{"compound": "LiLu2Pt", "space_group": "Fm-3m, cubic", "method": "DFT-PBEsol", "mean density of states in a window of roughly ±0.2 eV centred on EF [states/eV per atom]": 0.705, "average Fermi velocity [10⁵ m/s]": 3.170}
{"compound": "Li4CuCoO4", "space_group": "P2/m, monoclinic", "method": "MACE-MPA-0 (machine-learned potential)", "V/N [Å^3/atom]": 9.7}
{"compound": "Cd2TiSnO6", "space_group": "R3, rhombohedral", "system": "+0.8% (0001) biaxial strain", "method": "PBE+rVV10L", "computed bandgap energy [eV]": 2.14}
{"compound": "Hf3NbO8", "space_group": "P-4m2, tetragonal", "method": "DFT-PBE", "V/N [Å^3/atom]": 11.2}